Task: estimate the WC result for wurtzite silicon carbide (+1.6% biaxial strain in the (11-20) plane).
Answer: theoretical E_gap 2.06 eV
Measurements on unstrained SiC (2H, P63mc) find a band gap of 3.33 eV (indirect, exciton gap).

Task: estimate the PET-MAD-S 1.6 (machine-learned potential) result for Mg4Si3GeN8 (P1).
Answer: E_f -1.23 eV atom⁻¹

Task: estimate the DFT (PBEsol) result for tetragonal K3In2Cl5 (I4/mmm).
Answer: hole effective mass mh* harmonically averaged over directions 0.442 m_0, G_VRH 8.31 GPa, Young's modulus (Voigt–Reuss–Hill average) 21.95 GPa, elastic stiffness c11 31.01 GPa and elastic stiffness c12 21.81 GPa

Q: What does DSH give for rhombohedral yttrium oxychloride?
A: The theoretical smallest valence-to-conduction band gap at the same k-point is 8.094 eV.